DFT results

## adsorbed SiF₂N(CH₃)₂ on Co/Si-terminated CoSi(100)
rev-vdW-DF2 results
net Bader charge of the adsorbate: -0.21 e
work function change upon adsorption at one adsorbate per 1.17 nm²: -0.17 eV
maximum harmonic vibrational wavenumber of the adsorbate: 3034 cm^-1